DFT results

MACE-MPA-0 (machine-learned potential) gives LiCd2AlO4 (I-42m) (remark: without LO-TO splitting) a maximum zone-center phonon frequency (no LO-TO splitting) of 645 1/cm.